First-principles data

GGA-PBE predicts that the Ru-Co-Ni compound RuCo6Ni (Pm, no. 6) (remark: doubtful: it includes the strain energy of another functional's geometry) has a formation energy per atom of 0.1 eV atom⁻¹.
optB86b-vdW gives ordered Ge0.5Si4.5C (P3m1, no. 156) (+2.25% (0001) biaxial strain, out-of-plane dimension fixed) a theoretical VBM–CBM gap of 0.0 eV.